Calculated properties

Q: What does r²SCAN+rVV10 give for the (001) surface of Co(C4H6N8)(N3)2 (P-1) (ending in N over N, N and Co, from the bulk band edges)?
A: The E_vac − E_VBM is 6.13 eV.

Task: estimate the HSE06 result for the (10-10) surface plane of lithium arsenide (Li3As) (P63/mmc) (terminated by a half layer of Li over Li2As, from the bulk band edges).
Answer: E_vac − E_VBM 3.24 eV

Task: estimate the HSE06 result for the (001) surface of Cs2CoO3 (Cmce) (ending in half a plane of O over Co, from the bulk band edges).
Answer: E_vac − E_VBM 5.30 eV

Task: estimate the HSE06 result for the (201) surface of AgTaO3 (P4/mbm) (ending in half a plane of AgO over O, from the bulk band edges).
Answer: E_vac − E_VBM 6.93 eV